Computed values

Sn3S4 (space group C2/m, monoclinic) by r2SCAN+rVV10 -> E_exf per unit area 25.4 meV/Å^2, energy of exfoliation 103 meV atom⁻¹, ionization potential (IP) of the isolated layer 5.56 eV
AuSO4 (space group Pbca) by r2SCAN+rVV10 -> E_exf per unit area 23.8 meV/Å^2, energy of exfoliation 69 meV atom⁻¹, ionization potential (IP) of the isolated layer 8.90 eV
ordered VSe0.5S1.5 (space group C2/m, monoclinic) by r2SCAN+rVV10 -> E_exf per unit area 20.7 meV/Å^2, energy of exfoliation 65 meV atom⁻¹, exfoliation energy from a more stable stacking 23.4 meV/Å^2, single-layer electronic density of states at the Fermi energy 0.14 per eV per atom, energy overlap between the valence and conduction bands of a single layer 0.25 eV
PbO (space group P63mc, hexagonal) by r2SCAN+rVV10 -> E_exf per unit area 18.9 meV/Å^2, energy of exfoliation 65 meV atom⁻¹, ionization potential (IP) of the isolated layer 4.88 eV
NbSe2 (space group P63/mmc, hexagonal), layer: kind 1 of 2 by r2SCAN+rVV10 -> E_exf per unit area 25.1 meV/Å^2, energy of exfoliation 88 meV atom⁻¹, single-layer electronic density of states at the Fermi energy 0.67 per eV per atom, single-layer work function Φ 5.06 eV, geometric thickness of one layer (without vdW radii) 3.29 Å
CrTeSe4 (space group P2/m) by r2SCAN+rVV10 -> E_exf per unit area 20.3 meV/Å^2, energy of exfoliation 83 meV atom⁻¹, single-layer electronic density of states at the Fermi energy 0.22 per eV per atom, energy overlap between the valence and conduction bands of a single layer 0.22 eV, single-layer work function Φ 5.64 eV
NpHICl (space group R3m, rhombohedral) by r2SCAN+rVV10 -> E_exf per unit area 13.9 meV/Å^2, energy of exfoliation 48 meV atom⁻¹, vacuum level difference between the two sides of the monolayer 0.34 eV
NiMnS4 (space group C2/m, monoclinic) by r2SCAN+rVV10 -> E_exf per unit area 19.9 meV/Å^2, energy of exfoliation 64 meV atom⁻¹, ionization potential (IP) of the isolated layer 5.93 eV, electron affinity (EA) of a single layer 5.69 eV
Nb2MoSe6 (space group C2/m, monoclinic) by r2SCAN+rVV10 -> E_exf per unit area 23.0 meV/Å^2, energy of exfoliation 79 meV atom⁻¹, exfoliation energy from a more stable stacking 24.6 meV/Å^2, single-layer electronic density of states at the Fermi energy 0.26 per eV per atom, energy overlap between the valence and conduction bands of a single layer 0.10 eV
Mn3F8 (space group Cc, monoclinic) by r2SCAN+U+rVV10 -> E_exf per unit area 13.9 meV/Å^2, energy of exfoliation 45 meV atom⁻¹, ionization potential (IP) of the isolated layer 7.53 eV, electron affinity (EA) of a single layer 6.22 eV
PuBr2F (space group P63/mmc, hexagonal) by r2SCAN+rVV10 -> E_exf per unit area 12.6 meV/Å^2, energy of exfoliation 46 meV atom⁻¹, ionization potential (IP) of the isolated layer 5.99 eV
C8H6AgN3O2 (space group P21/c, monoclinic) by r2SCAN+rVV10 -> E_exf per unit area 15.2 meV/Å^2, energy of exfoliation 13 meV atom⁻¹, ionization potential (IP) of the isolated layer 4.78 eV, electron affinity (EA) of a single layer 2.37 eV, geometric thickness of one layer (without vdW radii) 11.93 Å
PtCrTe4 (space group P2/m) by r2SCAN+rVV10 -> E_exf per unit area 28.6 meV/Å^2, energy of exfoliation 131 meV atom⁻¹, interlayer binding energy without relaxation of the isolated layer 37.8 meV/Å^2, single-layer electronic density of states at the Fermi energy 0.24 per eV per atom, single-layer work function Φ 5.22 eV
CaTc2O8 (space group P-3m1, trigonal) by r2SCAN+rVV10 -> E_exf per unit area 22.4 meV/Å^2, energy of exfoliation 70 meV atom⁻¹, ionization potential (IP) of the isolated layer 9.09 eV, electron affinity (EA) of a single layer 5.15 eV
MoSeS (space group R3m) by r2SCAN+rVV10 -> E_exf per unit area 24.1 meV/Å^2, energy of exfoliation 73 meV atom⁻¹, vacuum level difference between the two sides of the monolayer 0.74 eV, geometric thickness of one layer (without vdW radii) 3.21 Å
CaRe3(OH)3S4·3H2O (space group P-3, trigonal) by r2SCAN+rVV10 -> E_exf per unit area 54.0 meV/Å^2, energy of exfoliation 70 meV atom⁻¹, interlayer binding energy without relaxation of the isolated layer 114.0 meV/Å^2
Hf2SbSe2 (space group R-3m, rhombohedral) by r2SCAN+rVV10 -> E_exf per unit area 20.6 meV/Å^2, energy of exfoliation 53 meV atom⁻¹, single-layer electronic density of states at the Fermi energy 0.40 per eV per atom, single-layer work function Φ 4.58 eV, geometric thickness of one layer (without vdW radii) 6.57 Å
TaTeSe (space group P21/m, monoclinic) by r2SCAN+rVV10 -> E_exf per unit area 22.4 meV/Å^2, energy of exfoliation 84 meV atom⁻¹, exfoliation energy from a more stable stacking 23.5 meV/Å^2, single-layer electronic density of states at the Fermi energy 0.66 per eV per atom, single-layer work function Φ 4.58 eV
HgInSI (space group P3m1, trigonal) by r2SCAN+rVV10 -> E_exf per unit area 14.7 meV/Å^2, energy of exfoliation 51 meV atom⁻¹, exfoliation energy from a more stable stacking 15.0 meV/Å^2, vacuum level difference between the two sides of the monolayer 0.03 eV
Ti2AsTe2 (space group R-3m, rhombohedral) by r2SCAN+rVV10 -> E_exf per unit area 23.6 meV/Å^2, energy of exfoliation 56 meV atom⁻¹, single-layer electronic density of states at the Fermi energy 0.44 per eV per atom, single-layer work function Φ 5.00 eV, geometric thickness of one layer (without vdW radii) 6.36 Å
Zr2TaSe6 (space group C2/m, monoclinic) by r2SCAN+rVV10 -> E_exf per unit area 18.8 meV/Å^2, energy of exfoliation 73 meV atom⁻¹, exfoliation energy from a more stable stacking 21.1 meV/Å^2, single-layer electronic density of states at the Fermi energy 0.31 per eV per atom, single-layer work function Φ 5.08 eV
BiCrSe3 (space group P21/m, monoclinic) by r2SCAN+rVV10 -> E_exf per unit area 18.0 meV/Å^2, energy of exfoliation 47 meV atom⁻¹, exfoliation energy from a more stable stacking 18.5 meV/Å^2
CoTa2S6 (space group C2/m, monoclinic) by r2SCAN+rVV10 -> E_exf per unit area 21.4 meV/Å^2, energy of exfoliation 69 meV atom⁻¹, ionization potential (IP) of the isolated layer 5.98 eV
Nb3PoBr7 (space group P3m1) by r2SCAN+rVV10 -> E_exf per unit area 13.5 meV/Å^2, energy of exfoliation 55 meV atom⁻¹, vacuum level difference between the two sides of the monolayer 0.19 eV, geometric thickness of one layer (without vdW radii) 3.92 Å